DFT results

Q: What does transition-state theory on optB88-vdW//r2SCAN+rVV10 (no better than guessing on published processes) give for the initial uptake of MoOF4 after the inhibitor aniline (100 Pa; a layer with a one-molecule gap in each cell wherever it stays) on adsorbate-free TiN(100) paired with non-crystalline SiO2 bearing 4.1 OH per square nanometre (P_prec = 10 Pa) (remark: r2SCAN+rVV10 missed its lab check on sticking probabilities; first steps on ideal surfaces, not a film's selectivity; one patch of a glass that a learned potential made; the slab has a lower form; this approach missed its lab check on selectivity; uptake on TiN(100) may be too high)?
A: The log10 of the uptake rate on TiN(100) over that on SiO2 (250 °C) is 0.1, the log10 of the uptake rate on TiN(100) over that on SiO2 (400 °C) is 0.8 and the log10 of the uptake rate on TiN(100) over that on SiO2 (550 °C) is 1.5.